First-principles data

AsBa6Bi2P (space group No. 14) / r2SCAN+rVV10 shifted to the HSE06 gap / calculated E_onset − E_g: 0.18 eV / absorption threshold for vertical transitions at α = 10 μm⁻¹: 2.03 eV / direct absorption coefficient at 589 nm: 14 per μm / photovoltaic efficiency limit of a 0.5 μm film from direct optical transitions: 27.3 %
Ag2Cl8IrNa (space group No. 10) / r2SCAN+rVV10 / Ag-projected spin moment magnitude from a calculation with spin-orbit coupling: 0.18 μB / net spin magnetic moment including spin–orbit interaction: 1.08 μB per formula unit
Al4Pd3PtSr2 (space group No. 115) / r2SCAN (remark: metallic, and in good metals electrons carry most of the heat) / Pugh's ductility index (B/G): 3.82 / speed of sound (longitudinal): 4.25 km/s / speed of sound (transverse waves): 1.87 km/s / average sound velocity: 2.11 km/s / T_Debye: 232 K / κ_L,min: 0.60 W/m-K
SSr5Te4 (space group No. 139) / HSE06 / calculated energy band gap: 2.4 eV
IrLaYZn (space group No. 216) / r2SCAN / volume-normalised absorption cross-section of a small spherical particle in water over 400–700 nm: 17 μm²/μm³ / volume-normalised absorption cross-section of a small spherical particle in water over 700–1350 nm: 7.7 μm²/μm³
CrPt6Ta (space group No. 123) / r2SCAN / real relative permittivity (n² − k²) at 633 nm: 3.7 / optical dielectric constant (imaginary part, 633 nm): 32
Pt2RhZn3Zr3 (space group No. 189) / r2SCAN / bare intraband plasma frequency ħω_p: 3.30 eV / smallest principal Drude plasma energy ħω_p: 2.98 eV / lowest bulk plasmon energy: 13.97 eV / absorptance averaged over the solar spectrum in the opaque limit: 43 % / visible light transmittance of a 10 nm film: 21 % / energy width ΔE of the hyperbolic window: 0.00 eV
Se3Sr (space group No. 41) / r2SCAN+rVV10 / electron DOS effective mass: 0.47 m_0 / N_C (300 K): 8e+18 cm^-3 / energy separation between the two lowest conduction bands: 0.13 eV / valence-band hole effective mass: 0.61 m_0 / hole density-of-states effective mass: 0.62 m_0 / N_v at 300 K: 1.2e+19 cm^-3